Simulation summary

- amorphous 3:1:1 indium-gallium-zinc oxide, In atom (neighbours O at 2.04, 2.05, 2.09, 2.10 and 2.45 Å; nearest metal Ga at 2.92 Å; 2.27 Å from the defect) at an O vacancy (charge +2; the missing O was bonded to 2 In and 1 Ga; nearest metals Ga at 1.7 Å, In at 2.1 Å, In at 2.3 Å, In at 3.2 Å and Ga at 3.3 Å): LAK on r2SCAN geometries (remark: such values missed their lab check, which had only other elements; a learned potential made the glass) quadrupole coupling C_Q of ¹¹⁵In 190 MHz, field-gradient asymmetry η 0.44
- Ga$_{2}$O$_{3}$ (amorphous), Ga atom (bonded to 4 O; 3.98 Å from the defect) at an O vacancy (charge 0; the missing O was bonded to 3 Ga; nearest metals Ga at 1.6 Å, Ga at 1.8 Å, Ga at 2.1 Å, Ga at 3.1 Å and Ga at 3.3 Å): LAK on r2SCAN geometries (remark: such values missed their lab check; a learned potential made the glass) quadrupole coupling C_Q of ⁷¹Ga -17.0 MHz
- AlAs in F-43m, As substituting for Al at the Al core of a 30° Shockley partial, Burgers vector 1/6⟨112⟩, line along ⟨110⟩, glide plane (111), core structure: glide set, with its core atoms paired along the line, one defect per 16.1 Å of line: r2SCAN meta-GGA distance from As to its nearest atom (at the core, charge +2) 2.44 Å, Löwdin charge of As (at the core, charge +2) 0.19 e, distance of its best site from the core's centre (charge +2) 0.6 Å, excess Voronoi volume of its best site in the clean core (charge +2) 0.9 %
- H-covered AlN(0001), neutral Sc atom on Al's site, H on three top atoms in four, 1.00 nm² cell: r2SCAN+rVV10 (remark: this method missed its lab check; includes a rearrangement of the surface) segregation energy from the fifth atomic layer to the top atomic layer (a covered site) (negative if favourable) -1.18 eV, segregation energy from the fifth atomic layer to the top atomic layer (a threefold site) (negative if favourable) -1.17 eV, segregation energy from the fifth atomic layer to the third atomic layer (negative if favourable) 0.10 eV
- Si(100)-(2×1), with one H on each dimer atom, then modified (H replaced by I: 5.1 per nm²), recoil ejection of SiI from the surface, kick along the outward normal to the group SiI as a whole, which has 3 Si-Si bonds to the surface and whose Si lies 2.35 Å below the highest atom, 1.18 nm² cell at 0 K, one trajectory after a recoil of 28.13 eV, the departing fragment being the kicked atoms with any ligands that hung on them, less any that have broken away: r2SCAN molecular dynamics force pulling the departing fragment back (at 66.31 fs) 1.15 eV/Å, force pulling the departing fragment back (at 76.52 fs) 0.83 eV/Å, force pulling the departing fragment back (at 127.59 fs) -0.05 eV/Å, force pulling the departing fragment back (at 142.76 fs) 0.15 eV/Å
- Mo in Im-3m, C_i–Cl_Mo defect pair, 108-site supercell, 2.39 Å apart, sharing no host neighbours, C beside 5 Mo: r2SCAN meta-GGA displacement of Cl off the lattice site 0.97 Å
- 4H-SiC, tungsten at the carbon position, 4H polytype, hexagonal (h) C site, charge +2, W relaxed off the site, like an interstitial beside a vacancy: HSE06 (partly with r2SCAN force constants) + T-matrix (remark: not checked against measurements; the defect's scattering is probably a little low; a charged defect's resonance can depend on the cell's size; from a small supercell, whose images affect the defect strongly) lowest resonant phonon-scattering frequency (sharp or broad, from the scattering phase shifts) 2.5 THz
- bare anatase TiO2(101), ordered monolayer of the thiol C11H25NS (R-SH → RS* + H*, R = 11-aminoundecyl, H* on a surface anion), 2.58 molecules per nm², 1 per cell: rev-vdW-DF2 (remark: not checked against measurements; protons moved, so the layer isn't quite the equation's product) reaction energy per molecule (from the uncoated surface and the gas, negative if favourable) -1.73 eV, reaction energy per area (from the uncoated surface and the gas, negative if favourable) -4.5 eV/nm²
- gaseous Al(vinyl)3, name: trivinylaluminium: binary-encounter-Bethe (BEB) theory on G0W0 levels//ωB97X-D3(BJ) (remark: not checked against measurements) total electron-impact ionization cross section at 100 eV 18.2 Å², total electron-impact ionization cross section at 200 eV 14.1 Å², total electron-impact ionization cross section at 500 eV 8.07 Å², total electron-impact ionization cross section at 1000 eV 4.84 Å²
- a-GaZnO (Ga:Zn = 5:1), O atom (bonded to 2 Ga and 1 Zn; 3.75 Å from the defect) at an O vacancy holding one H (charge -1; as H on metal; the missing O was bonded to 3 Ga; nearest metals Ga at 1.8 Å, Ga at 1.8 Å, Ga at 2.5 Å, Ga at 3.4 Å and Ga at 3.7 Å): r2SCAN meta-GGA (remark: such values missed their lab check; a learned potential made the glass; metals trap two of the electrons) quadrupole coupling C_Q of ¹⁷O 4.57 MHz, field-gradient asymmetry η 0.55
- gas-phase dissociation SePhCl⁺ → SePh + Cl⁺: ωB97M-V//ωB97X-D3(BJ) (remark: not checked against measurements) dissociation energy at 0 K 7.29 eV
- hydroxylated (0001) surface of wurtzite ZnO with 5.6 bridging OH groups per nm², Mo atom (bonded to 6 C) of intact adsorbed Mo(CO)6, coverage 0.92 per nm²: PBEsol ΔSCF on r2SCAN+rVV10 geometries (remark: not checked against measurements; the slab has an unscreened polarization field; a bond of the surface opens; less sure for a transition metal in a compound) core-level Mo 3d5/2 binding-energy shift (relative to Mo bonded to 6 C in gaseous hexacarbonylmolybdenum) -3.80 eV
- HfZrO4 in Pc, Ga on Hf's site next to W on Hf's site, polar orthorhombic phase, Hf and Zr in alternate (001) planes, charge -2, spin 3/2, about C1 symmetry, nucleus: W with 6 O at 2.05 to 2.20 Å, part of the defect and with the most spin: HSE06 hybrid DFT net spin on the atom (in its Voronoi cell) 2.211 electrons, net s spin on the atom (in its PAW sphere) 0.121 electrons, net p spin on the atom (in its PAW sphere) 0.006 electrons, net d spin on the atom (in its PAW sphere) 2.041 electrons, net f spin on the atom (in its PAW sphere) 0.002 electrons
- amorphous 1:3:2 indium-gallium-zinc oxide, O atom (bonded to 1 In and 2 Ga; 2.77 Å from the defect) at an O vacancy (charge +2; the missing O was bonded to 1 In and 2 Ga; nearest metals Ga at 2.4 Å, In at 2.5 Å, Ga at 2.5 Å, Zn at 2.9 Å and Zn at 3.3 Å): LAK on r2SCAN geometries (remark: such values missed their lab check; a learned potential made the glass) quadrupole coupling C_Q of ¹⁷O 5.61 MHz
- S substituting for one Si atom in the top layer of Si/Ti-terminated Ti$_{5}$Si$_{3}$(0001): rev-vdW-DF2 height of S above the clean surface's top atoms -0.01 Å, displacement of S from the lattice site 0.19 Å, distance from S to the nearest Ti 2.41 Å, Bader charge of S -1.31 e, largest displacement of a host atom 0.47 Å
- ZB GaAs, silver at the gallium position, charge -1, spin 1/2, about C1 symmetry, nucleus: As with 3 Ga at 2.40 to 2.43 Å and 1 Ag at 2.51 Å, 4.09 Å from the atom with the most spin: DD-PBE0 on HSE06 geometries (remark: sensitive to the k-mesh) quadrupole coupling eQVzz/h of ⁷⁵As -77.0 MHz, net spin on the atom (in its Voronoi cell) 0.052 electrons
- OSG network (SiCOH) of composition Si$_{22}$C$_{22}$O$_{33}$H$_{66}$ with as many CH3 groups as silicon atoms, one Cl2 molecule: r2SCAN on r2SCAN+rVV10 geometries (remark: not checked against measurements; the glass is a bond-switching model; for the intact gas, which may also react with the glass) solution energy at the lowest site (from the free gas, negative if bound, median over 5 cells) -0.03 eV
- amorphous Ga-Zn oxide (Ga:Zn = 1:1), Zn atom (bonded to 3 O; to 4 O without the defect; 2.56 Å from the defect) at an O vacancy holding one H (charge -1; as H on metal; the missing O was bonded to 1 Ga and 3 Zn; nearest metals Ga at 1.8 Å, Zn at 2.6 Å, Zn at 2.6 Å, Zn at 2.7 Å and Ga at 2.8 Å): LAK on r2SCAN geometries (remark: such values missed their lab check; a learned potential made the glass; metals trap two of the electrons; includes a lasting rearrangement of the glass; the sign means little, as η is near 1) quadrupole coupling C_Q of ⁶⁷Zn -19.1 MHz
- ScAl in Pm-3m, Bi on Al's site, rich limits set by the pure elements or spontaneous vacancies, ignoring other compounds: r2SCAN meta-GGA (remark: not checked against measurements) solution energy (Sc-rich, Bi from bulk Bi) 0.15 eV, solution energy (Al-rich, Bi from bulk Bi) 1.13 eV
- layered hexagonal GaN co-doped with 16.7 cat% Sr and 16.7 cat% Sn, held flat, stress-free, one quasi-random Ga32Sr8Sn8N48 cell: r2SCAN+rVV10 (remark: not checked against measurements) lattice constant a 3.508 Å, lattice constant c 4.913 Å
- amorphous In-Ga-Zn oxide (In:Ga:Zn = 3:1:2), O atom (bonded to 4 Zn; 2.60 Å from the defect) at an O vacancy with one H 4.0 Å away (charge -1; as H on metal; the missing O was bonded to 2 In and 2 Zn; the metals nearest to the vacant site are In at 1.3 Å, In at 1.7 Å, In at 2.8 Å, Zn at 3.8 Å and Ga at 3.8 Å): HSE06 on r2SCAN geometries (remark: such values missed their lab check; a learned potential made the glass; metals trap two of the electrons, and in HSE06 such forms are almost never as stable as charge +1) quadrupole coupling C_Q of ¹⁷O 1.14 MHz
- MgZnO$_{2}$ (Pmc21) with Sn replacing 12.5% of the Mg atoms, i.e. 2.6×10²¹ Sn atoms per cm³, ordered alloy, periodic array of neutral dopants, at the undoped r2SCAN lattice, no spin-orbit coupling: r2SCAN meta-GGA (remark: not checked against measurements; the host is distorted throughout the cell) computed mean energy of the lowest impurity band in the gap (above the valence band edge) 0.14 eV, computed bottom of the lowest impurity band in the gap (above the valence band edge) 0.04 eV, computed top of the lowest impurity band in the gap (above the valence band edge) 0.22 eV, filling of the lowest impurity band in the gap 100 %, share on Sn of the lowest impurity band in the gap 0.0 %, share on Sn's neighbors of the lowest impurity band in the gap 21 %
- Mn diffusion along the Σ7 (21-30)[0001] symmetric tilt grain boundary in hcp Ru: RPBE (remark: the same calculation in r2SCAN missed its lab check; may depend on the cell's width) migration barrier of the Mn interstitial or interstitialcy (along [4-510]) 3.19 eV
- SiH$_{3}$N(C(CH$_{3}$)(NCH$_{3}$))(CH$_{3}$) on CoSi$_{2}$(110) with mixed Co–Si termination: rev-vdW-DF2 (remark: this method missed its lab check on binding energies; some starts fell apart, so it may be short-lived) harmonic free energy of adsorption at 10 Pa (200 °C) 0.55 eV, harmonic free energy of adsorption at 10 Pa (300 °C) 0.87 eV, harmonic free energy of adsorption at 10 Pa (400 °C) 1.18 eV
- bare hexagonal La2O3(0001), Cl atom (bonded to 2 La of the surface) of reacted SiH2Cl2 (split into ClH2Si (on La and O) and Cl (on La)), coverage 0.83 per nm²: PBEsol ΔSCF on r2SCAN+rVV10 geometries (remark: its lab check passed, but had no case like this; other products may be lower; a little less sure, as it converged slowly) core-level Cl 2p3/2 binding energy (from the vacuum level of the adsorbate-free surface, calibrated to one measured line) 202.49 eV
- 2D α-In$_{2}$Se$_{3}$-like AlGaS$_{2}$Se with the bottom-to-top atomic sequence S-Al-Se-Ga-S, the polar form is the one with its fourfold metal below, in a form that is polar, but stacked as AbBaC, on the polar form's lattice: r2SCAN+rVV10 (remark: not checked against measurements) energy relative to the polar form -15.69 meV per 5-atom cell
- amorphous 5:1:3 indium-gallium-zinc oxide, Zn atom (bonded to 4 O; 3.68 Å from the defect) at interstitial H (charge -1; as H on metal; nearest metals Zn at 1.7 Å, In at 1.9 Å, Zn at 2.6 Å, In at 3.2 Å and In at 3.3 Å): LAK on r2SCAN geometries (remark: such values missed their lab check; a learned potential made the glass; usually not the lowest form at this charge; includes a lasting rearrangement of the glass) quadrupole coupling C_Q of ⁶⁷Zn 22.2 MHz
- NH$_{2}$-terminated AlN(0001) with NH$_{3}$ replacing NH$_{2}$ on one in four of the top Al atoms, O atom (in CO2; bonded to C, and to Al of the surface) of reacted CO2 (turned into CH2NO2 (with NH2 from the slab, on Al)), coverage 1.00 per nm²: r2SCAN ΔSCF on r2SCAN+rVV10 geometries (remark: not checked against measurements; the slab has an unscreened polarization field; other products may be lower) core-level O 1s binding-energy shift (relative to O bonded to C in gaseous CO2) -5.30 eV, initial-state part of the O 1s shift (relative to O bonded to C in gaseous CO2) -2.74 eV, final-state (screening) part of the O 1s shift (relative to O bonded to C in gaseous CO2) -2.56 eV
- Q³ α-cristobalite SiO$_{2}$(101) surface (4.9 SiOH nm⁻²), band of the rock of CH3 bonded to Si (the lower in wavenumber of 2 such; 3 modes per cell) at the reacting site after the step O-H* + SiMe3(NC4H8) → O-SiMe2(NC4H8)* + CH4, 1.6 nm² cell: r2SCAN+rVV10 (remark: the product may have lower forms; less sure, as it couples to atoms that were held) share of the named motion in the band 45 %
- reaction Ti(N(CH3)2)2Cl2* → Ti(N(CH3)2)2Cl* + Cl* on Al-terminated Al3Ti(110) precovered with 8.6 C per nm², 1.4 nm² cell: harmonic transition-state theory on RPBE//rev-vdW-DF2 (remark: the surface itself rearranges; the layer rearranges into a higher form than its reference, and a lower one may exist; an adsorbed state may be short-lived; the layer rearranges into a lower form than its reference; the layer has a lower arrangement that the search missed; the barrier may be too high, as the path starts above the reactants' lowest state; counts from the reactant's rearranged layer; may include a further rebuilding of the surface; the barrier may be too low, as DFT didn't follow the whole path) log10 of the backward rate constant in s⁻¹ (300 °C, per site at unit coverages) 3.0
- a free-standing (011) film of 5 cation layers cut from polar orthorhombic (Pmn21) HfO2, indexed on a 3.4 × 5.1 × 3.8 Å cell, with 2 × (O replaced by NH) on each face per 43 Å² cell: PBEsol on r2SCAN+rVV10 geometries (remark: not checked against measurements) energy of the crystal that it was cut from relative to the bulk monoclinic (P21/c) phase 115.1 meV per cation
- the aqueous cleavage of the In-N bond of In(OH)2(H2O)-NHIn(OH)2(H2O) (a cluster model of InN) by HF with H3O⁺, 3 further explicit waters, etchant at 1 mol/L, its parts already together, a path on which the metal first binds the new group: r2SCAN-D4/SMD//B3LYP-D4 (remark: this method missed its lab check; the metal has fewer neighbors than in many solids, so may react far more easily than its film; the metal may hold too few waters; ωB97M-V's barriers on metals are below measured ones; forms with a further bridge, which can be much lower, were left out) Gibbs energy barrier at 25 °C (largest rise from the reactants or any minimum reached first) 73.2 kJ/mol, log10 of the Eyring rate per bond in s⁻¹ (25 °C, 1 mol/L of preassociated etchant) 0.0